Computed values

Within DFT-HSE06, C on O's site near the interface of amorphous SiO2 on amorphous InGaZnO4 (2.5 Å into the amorphous InGaZnO4 from interface 2) (remark: one site in one model; shallow levels aren't counted; includes a wider rearrangement of the stack) is found to have a preferred charge state for a Fermi level at the valence band top of amorphous InGaZnO4 of 6 e and a thermodynamically stable charge state for EF at the a-InGaZnO4 CBM of 4 e.